First-principles data

[DFT-HSE06] Ga_As substitutional defect near the Al2O3/In0.5Ga0.5As(110) interface, 0.7 Å into the In0.5Ga0.5As from interface 1, the upper (110) face of In0.5Ga0.5As against Al2O3, at a site bonded to 1 Al + 2 Ga + 1 In (remark: one site in one model; includes a wider rearrangement of the stack; this method missed its lab check): (+1/0) charge transition level above the VBM of In0.5Ga0.5As = 0.02 eV, trap level (+1/0) below E_C of In0.5Ga0.5As = 0.50 eV, thermodynamic charge-state transition energy (+1/0) measured from the valence band top of amorphous Al2O3 = 4.12 eV, conduction band minimum of amorphous Al2O3 minus the (+1/0) charge transition level = 1.31 eV